Simulation summary

Crystal & Space group & observed & Functional & Remark & Net magnetic moment [μB/atom] \\
\hline
LiC3O6(PF6) & R-3 & - & r2SCAN & - & 0.00 \\
cubic potassium hexabromostannate & - & - & rev-vdW-DF2 & - & 0.00 \\
InGa3BiSb3 & R3m & - & r2SCAN+rVV10 & - & 0.00 \\
CaBe2N2 & Pnma & - & PBE & - & 0.00 \\
Co2HfAl & Fm-3m & saturation moment per atom 0.203 μB (at 4.2 or 5 K) & r2SCAN & - & 0.00 \\
zinc manganese nitride ZnMn2N2 & I4/mmm & - & r2SCAN & - & 0.00 \\
barium cobalt molybdenum oxide Ba2CoMoO6 & Fm-3m & - & PBE & - & 0.00 \\
Rb-Au-Cd-Tl compound Rb4Au4CdTl & C2/m & - & r2SCAN & - & 0.00 \\
lithium aluminate & I-42d & - & HSE06 & - & 0.00 \\
Li6NIBr2 & C2/m & - & r2SCAN & - & 0.00 \\
Sr2CuH6 & Fm-3m & - & r2SCAN & - & 0.00 \\
lead gold fluoride PbAuF8 & P-1 & - & r2SCAN & - & 0.00 \\
thallium chloride & Immm & - & r2SCAN+rVV10 & - & 0.00 \\
barium zinc arsenide Ba2ZnAs2 & Ibam & - & PBE & - & 0.00 \\
Lu-Fe-Co compound LuFe3Co2 & P6/mmm & - & r2SCAN & - & 1.81 \\
BaLa2PtO5 & P4/mbm & - & PBE & - & 0.00 \\
sodium barium silver carbide NaBaAgC4 & R3m & - & r2SCAN & - & 0.00 \\
Ruddlesden-Popper strontium orthostannate & I4/mmm & - & r2SCANh & - & 0.00 \\
MgAl2SiN4 & I-4 & - & r2SCAN & - & 0.00 \\
barium magnesium rhodium germanide BaMg2Rh4Ge2 & P4/mmm & - & r2SCAN & - & 0.00 \\
MnAs8Te & Cmc21 & - & r2SCAN & - & 0.00 \\
TbPd2Si2 & I4/mmm & - & PBE & 4f moments left out & 0.00 \\
Ti-Nb compound TiNb & Pm-3m & - & PBE & - & 0.00 \\
Ti-Cu-Al compound Ti4CuAl8 & Cmmm & - & r2SCAN & - & 0.00 \\